First-principles data

Within rev-vdW-DF2//r2SCAN+rVV10, the reaction ZrCl4 → ZrCl3* + Cl* on a-HfO2 slab with 6.7 surface OH per nm² (in-plane cell area 1.19 nm²) (remark: r2SCAN+rVV10 missed its lab check on barriers; includes a surface proton's move; one patch of a glass that a learned potential made) is found to have a reaction barrier from the adsorbed state of 0.90 eV.

Within r2SCAN+rVV10, the reaction RuEt(CO)2* + H2 → RuH(CO)2* + C2H6 on methylated amorphous SiO2 (a model of SiOCH), with 2.8 Si-CH3 and 1.4 OH per nm², carrying the product of O-H* + RuCpEt(CO)2 → O-RuEt(CO)2* + CpH (in-plane cell area 1.45 nm²) (remark: not checked against measurements; one patch of a glass that a learned potential made; the adsorbed molecule has a nearly broken bond; the slab may have a lower form) is found to have a reaction barrier from the adsorbed state of 0.06 eV.

The etch step (*Ge)2(*GeF)GeF + HF(g) → (*Ge)(*GeF)GeF2 + *GeH (HF breaking the Ge-Ge back bond) on F-terminated Ge(100)-(2×1) (one F per dimer atom) (A_cell = 1.28 nm²) was studied in rev-vdW-DF2//r2SCAN+rVV10 (remark: r2SCAN+rVV10 missed its lab check on barriers), where its activation energy E_a with respect to the adsorbed reactant state equals 1.60 eV, its transition-state energy relative to the separated reactants equals 1.11 eV and its backward activation energy E_a,b equals 0.86 eV.

The reaction TiCl4 → TiCl3* + Cl* on bare Co(0001) (0.84 nm² cell) was studied in RPBE//r2SCAN+rVV10 (remark: r2SCAN+rVV10 missed its lab check on barriers), where its reaction barrier from the adsorbed state equals 0.24 eV and its transition-state energy relative to the separated reactants equals -0.14 eV.

The reaction C2H5S2* + H* → ethanedithiol at a full inhibitor layer of 1,2-ethanedithiol (bound by ethanedithiol + NH2* → C2H5S2* + NH3; 3.4 per nm²) on a-Si3N4 surface bearing 4.3 NH2 groups and 4.3 NH groups per nm² (in-plane cell area 1.16 nm²) was studied in r2SCAN+rVV10 (remark: this method missed its lab check on layers' densities and losses; a lower path may exist; its edge-sharing tetrahedra may be unusually reactive; one patch of a glass that a learned potential made; the products lie above the transition state; the reference surface relaxed to a lower form; the slab has a lower form), where its ΔE‡ equals 2.40 eV.

The reaction O-H* + Mo(NtBu)2(NMe2)2 → O-Mo(NtBu)2(NMe2)* + HNMe2 (Mo(NtBu)2(NMe2)2 = bis(tert-butylimido)bis(dimethylamido)molybdenum) at a full inhibitor layer of bis(dimethylamino)dimethylsilane (bound by SiMe2(NMe2)2 + H* → SiC4H12N* + C2H7N; 1.8 per nm²) on a-Al2O3 slab with 7.2 surface OH per nm² (in-plane cell area 1.11 nm²) was studied in r2SCAN+rVV10 (remark: not checked against measurements; an unconfirmed saddle; crowded by its periodic images; one patch of a glass that a learned potential made; the slab has a lower form), where its reaction barrier from the adsorbed state equals 1.22 eV.

The reaction Ge-H* + SiMe3(NMe2) → Ge-SiMe3* + HNMe2 (SiMe3(NMe2) = (dimethylamino)trimethylsilane) on Si0.5Ge0.5(100), with OH on each dimer's Si and H on its Ge, on alternate sides of the row (in-plane cell area 1.22 nm²) was studied in ωB97M-V//r2SCAN+rVV10 (remark: r2SCAN+rVV10 missed its lab check on barriers; one random arrangement of the alloy), where its reaction barrier from the adsorbed state equals 1.20 eV and its transition-state energy relative to the separated reactants equals 0.37 eV.

Within RPBE//r2SCAN+rVV10, the reaction CH3* + H* → CH4(g) (recombinative desorption) at a threefold atom at the trench's edge and the dimer atom that it bears (Ga-CH3 and As-H) on β2 phase of the otherwise clean GaAs(001)-(2×4) surface (in-plane supercell area 2.55 nm²) (remark: r2SCAN+rVV10 missed its lab check on barriers; a higher saddle may lie on the way; the surface rearranged as it relaxed) is found to have an E_act of 1.65 eV and a barrier for the back reaction of the adsorbed products of 2.04 eV.

Within r2SCAN+rVV10, the reaction AsH3(g) → AsH2* + H* (dissociative adsorption; AsH2 goes to the Si atom and H to the P atom) at the two atoms of one dimer (bare Si and bare P) on 2×1-reconstructed clean Si(001) (in-plane supercell area 2.36 nm²) (remark: this method missed its lab check on barriers; the adsorbed state is at another site) is found to have an energy barrier measured from the adsorbed state of 0.95 eV.

The reaction CH3* + H* → CH2* + H2(g) (elimination from an adsorbed fragment; the group's H leaves with the other site's H, and its C atom bonds to that site) at two neighbouring atoms of a step's edge (Si-CH3 and Si-H) on stepped 4H-SiC(000-1) surface with bilayer steps, H-terminated except at the reaction site (in-plane supercell area 2.62 nm²) was studied in r2SCAN+rVV10 (remark: not checked against measurements), where its E_act equals 3.96 eV and its barrier for the back reaction of the adsorbed products equals 1.25 eV.

The reaction O-H* + Mo(C6H6)2 → O-Mo(C6H6)(C6H6·H)* on hydroxylated monoclinic ZrO2(-111), with 4.5 bridging OH per nm² (1.33 nm² cell) was studied in r2SCAN+rVV10 (remark: this method missed its lab check on barriers; a lower path may exist; from a constrained structure, not a true saddle), where its reaction barrier from the adsorbed state equals 2.88 eV.

The reaction SiH4(g) + Cl* → SiH3* + HCl(g) (exchange with a surface group; the two bonds swap partners) at a surface Si atom that is rebonded to a step on chlorine-terminated Si(001)-2×1 surface with SB steps in the rebonded configuration (in-plane supercell area 4.73 nm²) was studied in ωB97M-V//r2SCAN+rVV10 (remark: not checked against measurements), where its energy barrier measured from the adsorbed state equals 2.04 eV, its transition-state energy relative to the separated reactants equals 1.72 eV, its barrier for the back reaction of the adsorbed products equals 1.22 eV and its overall energy barrier including desorption (largest rise from any state to a later one) equals 2.04 eV.

Within RPBE//r2SCAN+rVV10, the reaction SiH4(g) + H* → SiH3* + H2(g) (exchange with a surface group; the molecule's H atom bonds to the surface group's H atom, and the rest of the molecule stays on the surface) at a surface P atom on H-covered InP(001)-2×2 (one H on each dimer, 1.39 nm² cell) (remark: not checked against measurements) is found to have an energy barrier measured from the adsorbed state of 1.50 eV, a transition-state energy relative to the separated reactants of 1.71 eV, a barrier for the back reaction of the adsorbed products of 1.26 eV and an overall energy barrier including desorption (largest rise from any state to a later one) of 1.71 eV.

Within HSE06-D3(BJ)//r2SCAN+rVV10, the reaction MoOCl4 → MoOCl3* + Cl* on amorphous TiO2 with 4.1 OH per nm² (1.46 nm² cell) (remark: r2SCAN+rVV10 missed its lab check on barriers; a lower path may exist; one patch of a glass that a learned potential made) is found to have a reaction barrier from the adsorbed state of 0.53 eV and a transition-state energy relative to the separated reactants of -0.82 eV.

The reaction [C2H3O2]* + WCl5 → Cl* + [C2H3O2]WCl4* at a full inhibitor layer of acetic acid (bound by AcOH → C2H3O2* + ½ H2; 7.4 per nm²) on clean W(110) surface (in-plane cell area 1.48 nm²) was studied in r2SCAN+rVV10 (remark: not checked against measurements; from a constrained structure, not a true saddle; the adsorbed precursor is ionized, so this holds only at about one per cell), where its reaction barrier from the adsorbed state equals 4.00 eV.

Within HSE06-D3(BJ)//r2SCAN+rVV10, the reaction SiH4(g) → SiH3* + H* (dissociative adsorption; SiH3 goes to the Sb atom and H to the Si atom) at the two atoms of one dimer (bare Si and bare Sb) on 2×1-reconstructed clean Si(001) (in-plane supercell area 2.36 nm²) (remark: r2SCAN+rVV10 missed its lab check on barriers; a barrierless path may exist; a lower path may exist; its electronic state is in doubt; other bonds change too; the saddle covers only part of the step) is found to have an energy barrier measured from the adsorbed state of 0.67 eV and a transition-state energy relative to the separated reactants of 0.39 eV.

The reaction EtSH → SEt* + H* (by S-H scission, on the surface's metal atoms; EtSH = ethanethiol) on TiN (100), bare (in-plane cell area 1.16 nm²) was studied in rev-vdW-DF2//r2SCAN+rVV10 (remark: r2SCAN+rVV10 missed its lab check on barriers; a structure isn't fully relaxed), where its reaction barrier from the adsorbed state equals 0.65 eV and its transition-state energy relative to the separated reactants equals -0.11 eV.

Within RPBE//r2SCAN+rVV10, the reaction Ru(EtCp)2 → C14H17Ru* + H* (by C-H scission, on the surface's metal atoms; Ru(EtCp)2 = bis(ethylcyclopentadienyl)ruthenium) on (2×2)-O/Ru(0001) with 1/4 ML of O at hcp sites (in-plane cell area 1.01 nm²) (remark: r2SCAN+rVV10 missed its lab check on barriers; crowded by its periodic images) is found to have a reaction barrier from the adsorbed state of 0.56 eV.

Within r2SCAN+rVV10, the reaction Hf(NEtMe)4 → C12H31HfN4* + H* (by C-H scission; Hf(NEtMe)4 = tetrakis(ethylmethylamido)hafnium) on clean Cu(100) surface (in-plane cell area 1.01 nm²) (remark: this method missed its lab check on barriers; crowded by its periodic images) is found to have a reaction barrier from the adsorbed state of 0.99 eV and a transition-state energy relative to the separated reactants of -1.23 eV.